Compound; Symmetry; System; Method; Remark; Result
YPt2Al; R-3m; -; optB88-vdW; -; "DOS within ~0.2 eV of EF 0.475 states/eV per atom; Fermi velocity averaged over the Fermi surface 6.347 10⁵ m/s"
bct Sn; I4/mmm; (101) surface, 10.3 Å film; DFT-r2SCAN; doubtful; DOS within ~0.2 eV of EF 0.473 states/eV per atom